{"formula": "β-Si3N4 (0001) with surface densities of 6.0 nm⁻² for NH2 and 6.0 nm⁻² for NH", "case": "Br atom (bonded to Ti; accepting 2 H bonds from N; one of 4 alike) of intact adsorbed TiBr4, surface concentration Γ = 0.67 nm⁻²", "xc": "HSE06 ΔSCF on r2SCAN+rVV10 geometries", "remark": "its lab check passed, but had no case like this; less sure, as electrons probably drifted into a level that the hole pulls down", "EB(Br 3d5/2) (adsorbate-free surface E_vac = 0, calibrated to one experimental line) [eV]": 72.96}
{"formula": "gas-phase ion-pair formation e⁻ + ZnEt2(NH3) → ZnEt(NH3)⁺ + C2H5⁻ + e⁻", "xc": "B2GP-PLYP-D3(BJ)//ωB97X-D3(BJ)", "remark": "not checked against measurements", "0 K thermochemical threshold energy [eV]": 8.04}
{"formula": "clean (100)-oriented TiN surface", "case": "C atom (bonded to 2 H and 2 C; one of 2 alike) of intact adsorbed BuOH, surface concentration Γ = 0.86 nm⁻²", "xc": "r2SCAN+rVV10", "shortest C–H bond [Å]": 1.09, "length of the longest carbon–hydrogen bond [Å]": 1.10, "length of the C–C bond [Å]": 1.52, "height above the topmost non-hydrogen atom of the adsorbate-free surface [Å]": 3.3}
{"formula": "bulk ScF3", "sg": "Pm-3m", "case": "etch reaction ScF3(s) + CH4(g) → ScF2(CH3)(g) + HF(g)", "xc": "HSE06-D3(BJ)//r2SCAN+rVV10", "remark": "only r2SCAN+rVV10 has a lab check's verdict", "overall reaction energy per atom removed [eV]": 6.23}
{"formula": "Ga2O3 (amorphous)", "case": "Ga atom (bonded to 4 O; 3.79 Å from the defect) at an O vacancy holding one H (charge -1; as H on metal; the missing O was bonded to 3 Ga; nearest metals Ga at 1.8 Å, Ga at 1.9 Å, Ga at 2.4 Å, Ga at 3.3 Å and Ga at 3.6 Å)", "xc": "r2SCAN meta-GGA", "remark": "not checked against measurements; a learned potential made the glass; metals trap two of the electrons, and in HSE06 such forms are almost never as stable as charge +1; without the cell's charged background, about 0.2 eV higher per unit of positive charge; with the core hole its sign may differ", "initial-state Ga 1s core-level binding energy shift relative to the Ga average in the defect-free film [eV]": 0.34, "Ga 1s BE shift (initial state only, same atom, defective minus pristine) [eV]": 0.15}
{"formula": "amorphous HfO2 on an amorphous InGa3Zn2O8 substrate", "case": "O atom (bonded to 1 Zn at 2.14 Å, 2 Hf at 2.17 to 2.33 Å and 1 In at 2.25 Å; 0.7 Å into the amorphous InGa3Zn2O8 from the interface) in a stack", "xc": "PBEsol ΔSCF on HSE06 geometries", "remark": "atoms' shifts narrowly missed their lab check; one small model of the interface", "O 1s CLS vs. mean BE inside a-InGa3Zn2O8 [eV]": -0.93, "ΔEB(O 1s, initial state) relative to the amorphous InGa3Zn2O8 interior mean [eV]": -0.67, "final-state screening component of the O 1s XPS shift from the mean line in the bulk-like region of the amorphous InGa3Zn2O8 [eV]": -0.26}
{"formula": "gas-phase dissociative electron attachment e⁻ + GaMe2I → GaMeI + CH3⁻", "xc": "ωB97M-V//ωB97X-D3(BJ)", "remark": "not checked against measurements", "0 K thermochemical threshold energy [eV]": 3.08}
{"formula": "substrate-free Hf0.5Zr0.5O2 film with a thickness of 8 cation layers, cut parallel to the (011) plane of the polar Pca21 crystal", "case": "polar axis c, Hf and Zr in alternate planes, with 1 × (O²⁻ added on the positive face and O²⁻ taken off on the negative face) per 37 Å² cell", "xc": "HSE06 on r2SCAN+rVV10 geometries", "remark": "not checked against measurements; includes the effect of the field from its faces' net charge; it may have no barrier to the lower form; only metastable", "surface excess energy per unit area relative to the parent crystal, averaged over both sides [J/m²]": 1.676, "relative energy with the bulk monoclinic (P21/c) phase set to zero [meV per cation]": 556.7}
{"formula": "cristobalite-like GeSe2", "sg": "I-42d", "case": "Cr_Ge", "xc": "r2SCAN+rVV10", "Cr–Se nearest-neighbour bond length for charge +1 [Å]": 2.29, "displacement of Cr from the lattice site in charge state +1 [Å]": 0.01, "Cr–Se nearest-neighbour bond length for charge 0 [Å]": 2.31, "displacement of Cr from the lattice site in charge state 0 [Å]": 0.02, "Cr–Se nearest-neighbour bond length for charge -1 [Å]": 2.38, "displacement of Cr from the lattice site in charge state -1 [Å]": 0.21}
{"formula": "the reaction CH3C(CH2)CH3* → CH3C(CH2)CH2* + H* on Al/Sc-terminated Al3Sc(111)", "xc": "optB88-vdW//rev-vdW-DF2", "remark": "not checked against measurements", "ΔEr (each adsorbed species calculated separately) [eV]": -0.15}
{"formula": "CH2CC on the Si-terminated (10-12) surface of NbSi2", "xc": "rev-vdW-DF2", "sum of net atomic Bader charges over the adsorbate [e]": -2.56, "adsorption-induced work function shift Δφ for a surface area of 1.53 nm² per adsorbate [eV]": -0.19, "harmonic ν_max of the adsorbate [1/cm]": 3007}
{"formula": "asymmetric 67° grain boundary (0 1 -3)/(-3 -2 3) in D023 Al3Zr", "xc": "RPBE", "remark": "not checked against measurements", "interfacial energy of the grain boundary [J/m²]": 1.08}